First-principles data

At the r2SCAN on r2SCAN+rVV10 geometries level, an F atom (bonded to C, and to Mo of the surface) of intact adsorbed CF2 on Mo(110) with one threefold-site O atom per two top-layer Mo atoms (2×1 periodicity) (surface concentration Γ = 0.89 nm⁻²) shows a ground-state QTAIM charge of F of -0.65 e, a final-state Bader charge of F, including the core-hole charge of 0.00 e and an extra electrons in the adsorbate's Bader volumes with the core hole relative to the ground state (overestimate of charge transfer) of 0.62.

According to PBEsol, CuYP2Se6 monolayer, CuInP2S6 structure type (homogeneous switching at fixed cell) (remark: not checked against measurements) has a switching barrier of 10.13 meV per 10-atom cell.

At the ωB97M-V//ωB97X-D3(BJ) level, the gas-phase dissociative ionization e⁻ + BMe2(NC4H8) → BMe2 + NC4H8⁺ (rearranged) + 2 e⁻ (ligand: pyrrolidino) (remark: not checked against measurements) shows a reaction threshold energy from thermochemistry at 0 K of 10.55 eV.

At the optB86b-vdW on r2SCAN geometries level, Hf diffusion by exchange with a vacancy in VN (vanadium nitride) in No. 187 (occupying the V lattice site, associated with a missing V atom) (remark: not checked against measurements; a structure wasn't relaxed in its final electronic state; activation energies built on it missed their lab check) shows a barrier to migration parallel to the (001) plane of 2.81 eV, an upper-bound activation energy for migration in three dimensions of 3.02 eV and a highest saddle-point energy for solute jumps, relative to the most stable solute–vacancy pair of 2.14 eV.

According to r2SCAN ΔSCF, a F_O-Si_Zr pair in m-ZrO2 (charge -1, on the O site with 4 Zr at 2.15 to 2.27 Å, atom: Zr with 6 O at 2.01 to 2.22 Å and 1 F at 2.21 Å, 2.2 Å from the defect) (remark: such values missed their lab check, which had only other elements) has an initial-state term of ΔEB(Zr 3d) (defective minus perfect crystal) of -0.13 eV.

At the PBEsol + non-self-consistent spin-orbit coupling on rescaled r2SCAN geometries level, an isolated 0.72 nm thick (100) slab of Ta2Si (tantalum silicide) in No. 140 (7-atomic-layer slab, Si termination on both surfaces, 300 K, current ∥ [001]) (remark: not checked against measurements) shows a Sharvin conductance per unit width with EF shifted by -0.2 eV of 5.73 G₀/nm, a Sharvin conductance per unit width with EF shifted by -0.1 eV of 7.12 G₀/nm, a Sharvin conductance per unit width with EF shifted by +0.1 eV of 5.34 G₀/nm and a Sharvin conductance per unit width with EF shifted by +0.2 eV of 4.40 G₀/nm.

According to PBEsol on HSE06 geometries, a Ca_Al-O_N pair in wurtzite AlN (charge +1, spin 1/2, about C1 symmetry, nucleus: Al with 4 N at 1.86 to 1.94 Å, 1.94 Å from the atom with the most spin) has a quadrupole coupling constant CQ(²⁷Al) of 7.70 MHz and a net spin within the atom's Voronoi cell of 0.001 electrons.

At the PBE0-D3(BJ) on r2SCAN+rVV10 geometries level, one NH3 molecule in silicon-rich a-SiN:H ([H] = 13 at.%, cell composition Si52N56H16) (most stable site in a single supercell, center 1.93 Å from the nearest unperturbed host atom, shortest guest–host distance d(N–H) = 1.88 Å) (remark: not checked against measurements; the glass is a bond-switching model; for the intact gas, which may also react with the glass) shows a dissolution energy (referenced to the free gas, negative if favorable) of -0.65 eV.

According to rev-vdW-DF2, inward diffusive transport of N at the mixed Si–Ti termination of TiSi(210) (axes b < c < a, the most weakly bound atom of an adsorbed layer of 10.3 N atoms/nm² (10 per cell), with the others left on the surface, from its most stable site on the surface to that up to 2.15 Å deep) (remark: not checked against measurements; the layer reconstructs the surface, and other reconstructions may be lower; metastable, as a structure with one of the layer's atoms under the surface lies lower; not the effective barrier, as the route passes a lower minimum that would trap the atom) has an ETS − EIS without zero-point energy of 1.73 eV.

According to binary-encounter-Bethe (BEB) theory on G0W0 levels//ωB97X-D3(BJ), gaseous RhMe (name: methylrhodium) (remark: not checked against measurements; a ground state's spin is unsure) has a ⟨σ_ion v⟩ for Maxwellian electrons at kT_e = 2 eV of 8.3e-16 m³/s, a ⟨σ_ion v⟩ for Maxwellian electrons at kT_e = 3 eV of 4.9e-15 m³/s, a ⟨σ_ion v⟩ for Maxwellian electrons at kT_e = 5 eV of 2.4e-14 m³/s and a ⟨σ_ion v⟩ for Maxwellian electrons at kT_e = 10 eV of 9.8e-14 m³/s.

At the rev-vdW-DF2 level, C diffusion along the coincidence interface of Cu(111) with two sheets of 2H-MoS2 (matched at 19:12 surface cells, rotated by 6.6°, MoS2 strained by -0.2% and -0.2%) (remark: the same calculation in r2SCAN missed its lab check; an idealized interface) shows a C_i migration barrier, [-101] direction of 0.86 eV and a C_i migration barrier, [1-21] direction of 0.86 eV.

According to ωB97M-V/SMD//B3LYP-D4, the first intermediate in the aqueous cleavage of the Si-Ge bond of Si(OH)3-GeH3 (a cluster model of SiGe) by NH2O⁻ (3 further explicit waters, etchant at 1 mol/L, associative path; at this point: adduct) has a Wiberg index of the scissile Si–Ge bond to the leaving group of 0.81, a q_IAO(central Si) of 1.56 e and an IAO charge on the leaving Ge of 0.07 e.

At the transition-state theory on r2SCAN+rVV10 level, the reaction Zn-O + H2 → Zn-H + H-O of one molecule with one Zn-O bond in amorphous-phase Zn2SiO4 (single 3.36 Å bond chosen for low ETS, 3 O around the attacked Zn, 1 Si and 2 Zn around the leaving O, whose other bonds make 65°, 113° and 139° with this one) (remark: not checked against measurements; a learned potential made the glass; other bonds change too; the search is unsure in glasses with a metal; reducing the cations instead may be far more favourable; the attacked bond doesn't fully break; a higher saddle may lie on the way; no tunnelling or back reaction) shows a log10 of the rate constant in s⁻¹ from the pre-reaction complex at 400 °C of 9.9 and a log10 of the rate constant in s⁻¹ from the pre-reaction complex at 900 °C of 10.6.

At the rev-vdW-DF2 level, the band of the O-H stretch of weakly hydrogen-bonded OH bonded to Si (one mode per cell) at the reacting site before the step O-HfCl3* + NH3 → O-HfCl2(NH2)* + HCl (earlier: HfCl4 binds at O-H and loses Cl as HCl) on hydroxylated α-cristobalite SiO2(101) (single silanols, 4.9 OH/nm²) (1.6 nm² supercell) shows a d_avg of the bonds involved in the stretching mode of 0.974 Å.

According to r2SCAN ΔSCF on r2SCAN+rVV10 geometries, an N atom (bonded to 2 C and Si) of intact adsorbed SiH3(NMe2) on (0001) surface of ruthenium with every fcc hollow occupied by one hydrogen atom (surface concentration Γ = 0.99 nm⁻²) (remark: not checked against measurements) has a core-level N 1s binding-energy shift (relative to N bonded to 2 C and Si in gaseous SiH3(NMe2), after adding the adsorbate-free surface's work function) of -0.81 eV, an initial-state part of the N 1s shift (relative to N bonded to 2 C and Si in gaseous SiH3(NMe2), after adding the adsorbate-free surface's work function) of 1.97 eV and a final-state (screening) part of the N 1s shift (relative to N bonded to 2 C and Si in gaseous SiH3(NMe2), after adding the adsorbate-free surface's work function) of -2.78 eV.

According to LC-ωPBE-D3(BJ)/SMD//B3LYP-D4, the aqueous cleavage of the Si-O bond of Si(CH2SiH3)(OH)2-OSiH3 (a cluster model of a low-k film or a silane's monolayer) by water (helped by H3PO4) (3 further explicit waters, etchant at 1 mol/L, associative path) (remark: this method missed its lab check; in ωB97M-V/SMD it lies below a neighboring minimum, so is no barrier from that side) has a Gibbs activation energy ΔG‡ of TS1 measured from the separate reactants (3 H transfers with formation of the Si-O bond, 25 °C) of 92.8 kJ/mol and a Gibbs free energy of TS2 (Si–O bond cleavage with H transfer) relative to the separated reactants at 25 °C of 83.7 kJ/mol.